Simulation summary

Crystal  Symmetry  Case  Theory  Result
Cu₆P₂Se₅S₃  Pm  -  r2SCAN  magnetization M 0.0 μB/atom
LiCa2IBr2ClF  P1  -  r2SCAN+rVV10  G 7 GPa; Young's modulus 17 GPa
Rh₃In₅AlTe  Fmm2  (010) face  RPBE  RPBE-calculated oxygen adsorption energy ΔE_O* 0.66 eV; E_ads of CO (RPBE) -1.60 eV; RPBE adsorption energy of O relative to that of CO 2.26 eV
CuO₂  Pbca  -  r2SCAN+U+rVV10  calculated Eg^dir 1.10 eV
HfGeS  P4/nmm  (001) face, slab: large  the study of adsorption in BEEF-vdW (on RPBE's structures)  standard deviation of the hydrogen adsorption energy over the BEEF-vdW ensemble 0.11 eV
LiCd₂Al₅Te₁₀  P1  -  r2SCAN+rVV10  cell volume per atom 32 Å^3/atom
ScIr5As  P4/mmm  -  r2SCAN  calculated VBM–CBM gap 0.0 eV
FeCoNi2  P4/mmm  (001) surface  r2SCAN  surface energy γ 2.6 J/m^2